First-principles data

r²SCAN+rVV10 run on GeP in Cmc2_1, #36 finished: electron effective mass = 0.34 m_e
r²SCAN run on Li4BeF6 in Cc, #9 finished: electron effective mass = 0.79 m_e
r²SCAN+rVV10 run on cubic CsSnI3 finished: electron effective mass = 0.20 m_e
r²SCAN+rVV10 run on La2(C4O4)(SO4)2·4H2O in P2_1/c, #14 finished: electron effective mass = 14.00 m_e
r²SCAN run on CdZrF6 in Fm-3m, #225 finished: electron effective mass = 0.72 m_e
r²SCAN+U+rVV10 run on CsHg2MnCl8 in P-1, #2 finished: electron effective mass = 6.60 m_e
r²SCAN+rVV10 run on Tl2PmP2S7 in C2/m, #12 finished: electron effective mass = 1.10 m_e
r²SCAN run on Ag2SeF6 in P42/mnm finished: electron effective mass = 1.80 m_e
r²SCAN+rVV10 run on Rb3KNa2Br6 in C2/m finished: electron effective mass = 0.37 m_e
r²SCAN+U run on CoGa(BO3)2 in R-3 finished: electron effective mass = 6.50 m_e
r²SCAN run on Nd6CdSi2S14 in P3, #143 finished: electron effective mass = 0.90 m_e
r²SCAN run on K3AsO3S in R3c, #161 finished: electron effective mass = 0.49 m_e
r²SCAN run on monoclinic vaterite (CaCO3) in C2/c, #15 finished: electron effective mass = 2.30 m_e
r²SCAN run on NaPuF4 in P4/mmm, #123 finished: electron effective mass = 15.00 m_e
r²SCAN run on GdBiCu2O2Se2 in P4mm, #99 finished: electron effective mass = 0.22 m_e
r²SCAN+U+rVV10 run on Tl2FeSnCl6 in P-1, #2 finished: electron effective mass = 1.90 m_e